DFT (LDA) predicts that Ga₈As₃Sb₅ (P3m1) (remark: doubtful: it includes the strain energy of another functional's geometry) has a ΔEf of -0.16 eV/atom.
OFR2 predicts that YB12 (Fm-3m) has a ΔEf of -0.27 eV/atom.